{"compound": "HfNb11", "space_group": "Immm", "method": "MGGAC", "N(E) within ~0.4 eV of E_F [states/eV per atom]": 1.363}
{"compound": "BaVNiP2", "space_group": "I-4m2", "system": "biaxially strained by -2% in the (001) plane", "method": "OFR2", "N(E) within ~0.2 eV of E_F [states/eV per atom]": 0.432, "spin polarization ratio near the Fermi energy [%]": 56.75, "largest single-site spin moment (m_max) [μB]": 1.100}
{"compound": "Cd2CoC10N4O8H14Cl4", "space_group": "P-1", "method": "HSE", "bulk elastic modulus [GPa]": 17}
{"compound": "Fe2Pt3Ni7", "space_group": "C2/m", "method": "GGA-PBEsol", "calculated bandgap [eV]": 0.00}